First-principles data

In substituting for Sn (4-fold site) in tin nitride (Sn$_{3}$N$_{4}$) in I4$_{1}$/amd, tetragonal (1 in 12) was studied in mBJ, where its net spin magnetic moment per cell equals 1 μB and its maximum local spin moment equals 0.133 μB. Sb substituting for Ge (site 5 of 5) in GeC in Cm, monoclinic (1 in 15) was studied in AM05 (remark: doubtful), where its net spin magnetic moment per cell equals 0.003 μB and its maximum local spin moment equals 0.000 μB. Within GGA-PBEsol, a neutral Al vacancy in Ga2AlP3 in I-4m2 (30-atom cell) (remark: doubtful: the moment doesn't fit the electron count, so bands are partly filled on this k-mesh) is found to have a net spin magnetic moment per cell of 1.293 μB and a maximum local spin moment of 0.098 μB. A neutral Bi vacancy in tetragonal BiOBr in P4/nmm (24-atom cell) was studied in r2SCAN+D4 (remark: doubtful), where its net spin magnetic moment per cell equals 1.06 μB. A neutral vacant Ge site in ordered Sn$_{0.5}$Ge$_{0.5}$O$_{2}$ in Cmmm, orthorhombic (24-atom cell) was studied in GGA-PBEsol, where its net spin magnetic moment per cell equals 3.99 μB and its maximum local spin moment equals 0.344 μB. The Pb(Co) defect in layered lithium cobalt oxide in R-3m (doped at 1 in 13, biaxially strained by +2% in the (0001) plane) was studied in r²SCAN, where its net spin magnetic moment per cell equals 13 μB and its maximum local spin moment equals 1.921 μB. Within GGA-PBEsol, Te substituting for I (site 1 of 3) in Ag4BrI3 in P3m1 (1 in 12) (remark: doubtful: the moment doesn't fit the electron count, so bands are partly filled on this k-mesh) is found to have a net spin magnetic moment per cell of 0.555 μB and a maximum local spin moment of 0.094 μB. A neutral vacant Cr site in calcium chromium fluoride (CaCrF$_{4}$) in I4/mcm, tetragonal (24-atom cell) was studied in r²SCAN, where its net spin magnetic moment per cell equals 10 μB and its maximum local spin moment equals 3.747 μB. Br substituting for S in ordered BeSe$_{0.75}$S$_{0.25}$ in P$\bar{4}$3m, cubic (1 in 4) was studied in GGA-PBEsol (remark: doubtful), where its net spin magnetic moment per cell equals 0.105 μB and its maximum local spin moment equals 0.002 μB. A neutral vacant H site (site 1 of 2) in tetragonal LiH$_{2}$N (64-atom cell) was studied in GGA-PBEsol, where its net spin magnetic moment per cell equals 1 μB and its maximum local spin moment equals 0.210 μB. Within PBE+D3(BJ), a neutral Sn vacancy in SnSiO4 in P-421m (24-atom cell) is found to have a net spin magnetic moment per cell of 3.967 μB and a maximum local spin moment of 0.515 μB. P substituting for C (site 6 of 6) in SnSi$_{5}$C$_{6}$ in P3m1, trigonal (5.56% P) was studied in GGA-PBEsol (remark: doubtful), where its net spin magnetic moment per cell equals 0.250 μB and its maximum local spin moment equals 0.016 μB. The neutral H interstitial in cubic SrTiO$_{3}$ (40-atom cell) was studied in GGA-PBEsol, where its net spin magnetic moment per cell equals 1 μB and its maximum local spin moment equals 0.211 μB. Within HSE, Nb substituting for Ti (6-fold site) in NaBiTi2O6 in R3 (25% Nb) (remark: doubtful) is found to have a net spin magnetic moment per cell of 1 μB. Sb substituting for Se in 1T-SnSSe (under +0.75% of biaxial strain in the (0001) plane, 1 in 9) was studied in r2SCAN+rVV10 (remark: doubtful), where its net spin magnetic moment per cell equals 0.254 μB and its maximum local spin moment equals 0.040 μB. Within PBE+D4, a neutral vacant As site (site 2 of 6) in ordered Ga$_{0.5}$Al$_{1.5}$BAs$_{3}$ in Cm, monoclinic (36-atom cell) (remark: doubtful) is found to have a net spin magnetic moment per cell of 0.254 μB and a maximum local spin moment of 0.064 μB.